DFT results

Task: estimate the r2SCAN+rVV10 result for SnSeS4 in P2/m, no. 10.
Answer: cell volume per atom 22.2 Å^3/atom